compound	space group	case	functional	remark	result
zircon-type HfSiO4	-	vacancy-hydrogen pair (v(O)–H(i)), charge -3, C1 symmetry, local vibrational mode: the highest of 2, mainly a stretch of Hf-H	r²SCAN	-	H→D isotope shift of the defect's harmonic vibrational frequency -489.0 cm-1; ν(H)/ν(D) (harmonic, H → D at the defect) 1.404
wurtzite AlN with 33.3% La on the cation sublattice	-	(0001) film at -2% biaxial strain, one quasi-random Al32La16N48 cell	r2SCAN+rVV10	not checked against measurements	static relative permittivity ε_r normal to c at constant strain 15.66; ε_∥(0) for E ∥ c at fixed strain 17.64
surface step SiCl2OH(ads) → SiCl2(ads) + OH(ads) on CsCl-structured RuSi(110) with mixed Ru/Si termination	-	-	rev-vdW-DF2	not checked against measurements	reaction energy with each species adsorbed separately 0.78 eV
bare W(110)	-	tetrakis(tert-butoxo)hafnium adsorbed on a full inhibitor layer of ethanol (bound by EtOH → C2H5O* + ½ H2; 6.7 per nm²), less one molecule per cell,, 1.48 nm² cell	transition-state theory on optB88-vdW//r2SCAN+rVV10	not checked against measurements; the reference layer relaxed to a lower form; with estimated vibrations	E_a(molecular desorption, 250 °C) in the Arrhenius rate law 1.09 eV; log10 k_des (k_des in s⁻¹) for desorption of the intact molecule at 150 °C 7.9; log10 k_des (k_des in s⁻¹) for desorption of the intact molecule at 250 °C 10.4; log10 k_des (k_des in s⁻¹) for desorption of the intact molecule at 350 °C 12.0
reduced-density amorphous InGaZnO4 (ρ = 5.53 g cm⁻³)	-	O atom (neighbours Ga at 1.94 Å (which has 5 O), Zn at 2.02 Å (4 O), In at 2.11 Å (5 O), Zn at 2.27 Å (5 O)), defect-free, quenched sample 4, 1 eV broadening, energy scale calibrated to ZnO's measured peak	r2SCAN with a full core hole	such values missed their lab check; a learned potential made the glass	O K-edge absorption onset at a cross section of 0.25 Mb 531.72 eV; O K-edge absorption centroid position in the 528–548 eV window 538.46 eV; oxygen K-edge absorption peak energy (1st of 3 peaks) 533.3 eV; O K-edge photoabsorption peak location (no. 2 of 3) 536.1 eV; O K-edge XANES peak position (peak 3 of 3) 542.1 eV
the reaction SiH2CH3* → CH3* + SiH2* on Si-terminated tetragonal WSi2(112)	-	-	rev-vdW-DF2	not checked against measurements	reaction energy with each species adsorbed separately -0.44 eV
vacuum-separated HfO2 (-111) slab containing 6 cation layers and constructed from the monoclinic structure (space group P21/c)	-	bare, doped with 1 Al for Hf and 1 F for O per 44 Å² cell, dopants in the middle layers	r2SCAN+rVV10	not checked against measurements	smallest Al-to-F distance r_min 1.91 Å; mean change in the vectors of bonds distant from the dopant sites 0.03 Å
SiHFI⁻ formation by electron attachment to gas-phase SiH2FI with loss of a neutral hydrogen atom	-	-	B2GP-PLYP-D3(BJ)//ωB97X-D3(BJ)	not checked against measurements	thermochemical onset at 0 K 1.51 eV
SiO2/Si(001) stack (structure 4)	-	O atom (bonded to 2 Si at 1.57 to 1.81 Å with an angle of 153°; 0.0 Å from the defect's centre; 3.1 Å into the amorphous SiO2 from the interface) at an O dangling bond (backed by one Si) (charge -1; 3.1 Å into the amorphous SiO2 from the interface) in a stack	PBEsol ΔSCF on HSE06 geometries	atoms' shifts narrowly missed their lab check; one small model of the interface	O 1s core-level shift relative to the same atom in the defect-free structure -2.41 eV; initial-state contribution to the O 1s core-level shift relative to the same atom without the defect -1.75 eV; contribution of final-state screening to the oxygen 1s XPS shift compared with the same atom without the defect -0.66 eV
substitutional tin (Sn_In) with additional hydrogen near the a-Al2O3/a-In3GaZn2O8 heterointerface	-	0.0 Å into the amorphous Al2O3 from interface 1	HISS	one site in one model; one charge is only metastable; the glass itself may hold the carrier; the same calculation in HSE06 missed its lab check	Fermi level above the amorphous In3GaZn2O8 VBM at which charge states +2 and +1 have equal formation energy 3.99 eV; Fermi level above the amorphous In3GaZn2O8 VBM at which charge states +2 and 0 have equal formation energy 3.46 eV
bare Mo(110) versus amorphous SiO2 with 4.1 OH per nm²	-	initial uptake of bis(cyclopentadienyl)dihydridomolybdenum after the inhibitor acetylacetone (enol) (100 Pa; a full layer wherever it stays), precursor at 10 Pa	transition-state theory on optB88-vdW//r2SCAN+rVV10 (no better than guessing on published processes)	r2SCAN+rVV10 missed its lab check on sticking probabilities; first steps on ideal surfaces, not a film's selectivity; one patch of a glass that a learned potential made; the slab has a lower form; this approach missed its lab check on selectivity; uptake on Mo(110) may be too high; uptake on SiO2 may be too high	base-10 logarithm of the uptake rate on Mo(110) relative to SiO2 at 350 °C -25.7
Ru2Al3	I4/mmm	missing ruthenium atom	RPBE + transition-state theory with r2SCAN vibrations	the same calculation in r2SCAN missed its lab check on diffusion in compounds; a lower path may exist; uses lower magnetic states in which it wasn't relaxed	log10 of the defect diffusion coefficient along the c axis in cm²/s at 300 °C -51.9
NH2/NH-terminated amorphous Si3N4 (4.3 NH2/nm², 4.3 NH/nm²)	-	tetrakis(dimethylamido)hafnium adsorbed on a full inhibitor layer of butylamine (bound by BuNH2 → C4H11N*; 1.7 per nm²), 1.16 nm² cell, gas at 10 Pa	transition-state theory on rev-vdW-DF2//r2SCAN+rVV10	not checked against measurements; one patch of a glass that a learned potential made; the reference layer relaxed to a lower form; the slab has a lower form; with estimated vibrations	log10 of the equilibrium site occupancy (fraction of sites) by the intact molecule at 250 °C, neglecting reactions -11.7
α-cristobalite SiO2(101) with 4.9 single silanols per nm²	-	C atom (bonded to 2 H, and to O and Si of the surface) of intact adsorbed CH2, coverage 0.61 per nm²	PBEsol ΔSCF on r2SCAN+rVV10 geometries	not checked against measurements; at best metastable, as a reacted form is lower	C 1s binding energy shift relative to C bonded to 4 H in gas-phase CH4 0.46 eV
adsorbed layer of H atoms on Co/Si-terminated CoSi(100)	-	1.17 nm² cell	RPBE//rev-vdW-DF2	not checked against measurements; lies above a mixture of thinner and denser layers in rev-vdW-DF2	E_f per adsorbate at 2.6 nm⁻² (average, referenced to H2(g)) -0.11 eV; E_f per adsorbate at 5.1 nm⁻² (average, referenced to H2(g)) -0.11 eV
layered hexagonal GaN, held flat	-	clamped to the wurtzite phase's (0001) plane at +2% biaxial strain	r2SCAN+rVV10	-	effective CN of Ga 3.1; mean Ga bond length 1.880 Å; effective CN of N 3.1; mean N bond length 1.880 Å
gaseous B(NH3)	-	name: ammineboron	r2SCAN-D4//ωB97X-D3(BJ)	not checked against measurements; the neutral has a lower form	vertical ionization energy 6.26 eV; adiabatic ionisation energy 6.19 eV; AEA to a weakly bound anionic complex of fragments 3.56 eV
hydrogenated amorphous silicon carbide (SiC:H) with 42% H (modelled as Si40C44H60)	-	one N2 molecule, at one cell's bottleneck, in a ring of 9 Si and 9 C atoms, centred 1.51 Å from the nearest atom of the undisturbed glass, closest contact N to H 1.86 Å	transition-state theory on r2SCAN+rVV10	not checked against measurements; the glass is a bond-switching model; the top is approximate, as no saddle converged; uncertain by an order of magnitude or more; a real film may be far more permeable	cell-specific log10 permeability (mol/(m s Pa), dilute gas, T = 25 °C) -49.6; cell-specific log10 permeability (mol/(m s Pa), dilute gas, T = 200 °C) -37.0; cell-specific log10 permeability (mol/(m s Pa), dilute gas, T = 400 °C) -30.5
a parallel bilayer of WSe2 in AbA BcB stacking	-	at -4% biaxial strain, sites lettered from the bottom, anions in capitals	HSE06 on r2SCAN+rVV10 geometries	not checked against measurements	VB splitting at K (top two bands) 38 meV; difference in mean electrostatic potential at the atomic sites (upper layer minus lower) -30.0 mV
amorphous HfO2 surface bearing 6.7 OH groups per nm²	-	MoCl5 adsorbed on a full inhibitor layer of (dimethylamino)trimethylsilane (bound by SiMe3(NMe2) + H* → SiC3H9* + C2H7N; 2.5 per nm²), 1.19 nm² cell, gas at 10 Pa	transition-state theory on optB88-vdW//r2SCAN+rVV10	not checked against measurements; one patch of a glass that a learned potential made; with estimated vibrations	log10 of the equilibrium site occupancy (fraction of sites) by the intact molecule at 400 °C, neglecting reactions -6.7
cleavage of hydrogen from surface-bound CHNH, with HCN and H both staying adsorbed, on Al3Ti(110) terminated by aluminum	-	-	r2SCAN+rVV10//rev-vdW-DF2	the same calculation in rev-vdW-DF2 missed its lab check	activation energy (E_a) relative to the adsorbed reactant state 1.12 eV
α-Al2O3	-	carbon-oxygen pair (C(Al)–O(i)), in its lowest form at each charge	r²SCAN	not checked against measurements	lowest principal value of the defect elastic dipole, q = -1, Fermi energy at the valence-band maximum (expansion positive) 7.5 eV; middle of the three eigenvalues of the elastic dipole P, charge state q = -1, Fermi level pinned at the VBM, P > 0 for expansion 27.4 eV; elastic dipole tensor, max. principal value (q = -1, E_F at VBM, > 0 for expansion) 37.3 eV
(0001) surface of ruthenium carrying 1.0 F per nm² on the terrace	-	etch step *RuO + *F → RuOF(g) (the Ru is an adatom, and takes F from the terrace), 1.01 nm² cell	r2SCAN+rVV10	not checked against measurements; a structure isn't fully relaxed; the open-shell product is less sure	E_des of the gaseous product 5.08 eV; desorption energy of the gaseous product from its lowest adsorbed form found 5.27 eV
CCHCHCHCCHCHC* → CHCHCHC* + CCHCHC* on Rh(111) precovered with 6.0 O atoms/nm²	-	1.01 nm² cell	rev-vdW-DF2	this method missed its lab check on clean surfaces' barriers; the layer rearranges into a higher form than its reference, and a lower one may exist	E_TS − E(separately adsorbed products) 0.75 eV; ΔE_TS relative to the clean surface (gas-phase reference for both) 1.49 eV
CHCHCHCHC* → CCHCHCHC* + H* on Co(0001)	-	-	rev-vdW-DF2	this method missed its lab check	activation energy (E_a) relative to the adsorbed reactant state 0.26 eV
amorphous In-Ga-Zn-O (In:Ga:Zn = 1:3:2)	-	Ga atom (bonded to 4 O and 1 H; to 5 O without the defect; 1.89 Å from the defect) at an O vacancy holding one H (charge -1; as H on metal; the missing O was bonded to 1 In and 2 Ga; nearest metals Ga at 1.8 Å, Ga at 2.0 Å, Ga at 2.8 Å, In at 3.0 Å and Zn at 3.3 Å)	r²SCAN	such values missed their lab check; a learned potential made the glass; metals trap two of the electrons, and in HSE06 such forms are almost never as stable as charge +1; includes a lasting rearrangement of the glass	quadrupole interaction constant C_Q of the ⁷¹Ga nucleus 41.9 MHz; electric field gradient asymmetry parameter 0.39
CH3N(ads) → CH3(ads) + N(ads) on TiSi(210) (Si termination, b < c < a setting)	-	-	RPBE//rev-vdW-DF2	-	activation energy (E_a) relative to the adsorbed reactant state 1.75 eV
Ge:In (Fd-3m, [In] = 8.1×10²⁰ cm⁻³, 1.85% of Ge sites)	-	periodic array of neutral dopants, at the undoped r2SCAN lattice, no spin-orbit coupling, conduction band edge taken at L	r²SCAN	not checked against measurements	CBM-referenced Gamma-valley energy of the dopant-free host -0.062 eV; doping-induced shift of the Γ valley relative to the conduction band edge 0.002 eV; Δ-valley energy at 0.81 Γ–X relative to the CBM (undoped) 0.346 eV; Δ-valley shift with respect to the CB edge due to doping (valley at 0.81 of Γ→X) -0.015 eV
MoSi2	-	step edge parallel to [001] between (110) terraces, C11b structure, unreconstructed, one layer high, from the vicinal (310) surface with terraces 4.5 Å wide	GGA-PBEsol	the same calculation in r2SCAN+rVV10 missed its lab check	energy to form one repeat length of step edge 1478 meV; E_step per unit length 189.0 meV/Å
fluorinated monoclinic ZrO2(-111), with 18.0 F per nm²	-	reaction Zr(OCH3)2* + F* + CH3OH(g) → Zr(OCH3)3* + HF(g) at a top Zr atom (originally bonded to already come out onto the surface, 6.4 Å from its site, and has 6 F), in a rebuilt form of the surface, 1.33 nm² cell	ωB97M-V//r2SCAN+rVV10	not checked against measurements; includes a rearrangement of the surface; the surface has many rebuilt forms, and lower ones may exist; the surface is metastable, as it has a lower form	ΔE_rxn for the ligand-uptake step 0.22 eV
clean CoSi2(111) surface with Si–Co–Si trilayer termination	-	C atom (in C2H8NSi; bonded to 3 H and N; one of 2 alike) of reacted SiH3(NMe2) (split into C2H8NSi (on Co and Si) and H (on Co and Si)), coverage 0.91 per nm²	PBEsol ΔSCF on r2SCAN+rVV10 geometries	not checked against measurements; other products may be lower	core-level C 1s binding-energy shift (relative to C bonded to 3 H and N in gaseous SiH3(NMe2), after adding the adsorbate-free surface's work function) -0.74 eV
amorphous In-Ga-Zn-O (In:Ga:Zn = 2:1:1)	-	O atom (bonded to 2 In, 1 Ga and 1 Zn at 1.93 to 2.16 Å) (the higher in coupling of 2 such), defect-free, quenched sample 2	r²SCAN	such values missed their lab check; a learned potential made the glass; the sign means little, as η is near 1	¹⁷O quadrupole coupling constant (C_Q) -0.89 MHz; electric field gradient asymmetry parameter 0.99